gas-phase dissociative ionization e⁻ + Ta(allyl)Cl4 → Ta(allyl)Cl3 + Cl⁺ + 2 e⁻ by ωB97M-V//ωB97X-D3(BJ) (remark: not checked against measurements) -> reaction threshold energy from thermochemistry at 0 K 16.28 eV
F⁻ production by DEA to gas-phase CuHF with CuH as the neutral fragment by CCSD(T)//ωB97X-D3(BJ) (remark: not checked against measurements) -> reaction threshold energy from thermochemistry at 0 K -0.02 eV
gas-phase dissociative ionization e⁻ + SnCl3(dmae) → SnCl2(dmae)⁺ + Cl + 2 e⁻, dmae: 2-dimethylaminoethoxo by r²SCAN-D4//ωB97X-D3(BJ) (remark: not checked against measurements) -> reaction threshold energy from thermochemistry at 0 K 10.14 eV
gas-phase dissociative ionization e⁻ + BCl2(NMe3) → BCl(NMe3)⁺ + Cl + 2 e⁻ by PBE0-D3(BJ)//ωB97X-D3(BJ) (remark: not checked against measurements) -> reaction threshold energy from thermochemistry at 0 K 10.39 eV